PBEsol0 predicts that Sc2O2Se (#139) has a calculated energy gap of 2.61 eV.
HSE06@PBE gives the (0001) face of β-germanium nitride (#176) (6.2 Å film) a calculated energy gap of 2.11 eV.
HSE06@PBE gives the (010) face of Zn2BeS2Te (#44) (5.9 Å film) a calculated energy gap of 1.75 eV.
PBEsol0 gives the (010) face of Ga3In3Sb2As4 (#8) (19.2 Å film) a calculated energy gap of 1.40 eV.